Simulation summary

Formula & Method & Remark & Conduction offset (film less substrate) [eV] \\
\hline
orthorhombic In$_{4}$Se$_{3}$(010) covered by orthorhombic BiCuS$_{2}$(001) & r2SCAN+rVV10 with HSE06 band edges & this method missed its lab check & -0.32 \\